{"compound": "Y₂ZnS₄", "space_group": "Pnma, #62", "system": "S vacancy defect (Vac(S)), crystallographic site 8d, x/a = 0.17, y/b = 0.52, z/c = 0.25", "method": "r2SCAN with HSE06 band edges", "remark": "further charges may be stable", "E_ZPL (hole capture, initial charge 0) [eV]": 1.90, "Franck–Condon relaxation energy on hole trapping by the 0 charge state [eV]": 1.08, "mean phonon energy ħω for hole capture at q = 0 [meV]": 21, "lower limit on the Huang–Rhys factor for hole capture by a center of charge 0": 51.0, "classical barrier ΔEb for non-radiative hole capture in the 0 charge state [eV]": 0.16, "emission maximum assuming radiative hole capture by a center of charge 0 [eV]": 0.82}
{"compound": "Sr₀.₃₇₁Ba₀.₆₂₉O₂", "space_group": "I4/mmm, #139", "system": "random solid solution", "method": "r²SCAN", "avg. NN spacing (Sr–O) [Å]": 2.68, "avg. NN spacing (Ba–O) [Å]": 2.76}
{"compound": "12R-Cs₂NaCrF₆", "system": "(0001) surface, top layer a half layer of Na, then CsF₃, from the bulk band edges", "method": "HSE06", "valence band maximum below the vacuum level [eV]": 5.0}
{"compound": "Ca₂PtRhO₆", "space_group": "C2/m, #12", "system": "(001) surface, top layer CaO, then O, from the bulk band edges", "method": "r²SCAN", "EA [eV]": 3.4}